DFT results

[r2SCAN] SnSmF₇ (P2₁/c, monoclinic) (remark: 4f levels left out): energy above hull = 0.0 meV/atom, density = 4.88 g/cm³, formation energy with spin-orbit coupling = -3.507 eV/atom